Within PBEsol, a (001)-oriented slab of CaNiIn2 (about 8 Å thick, with Cd for the outermost In) is found to have a mean density of states in a window of roughly ±0.2 eV centred on EF of 0.545 states/eV per atom.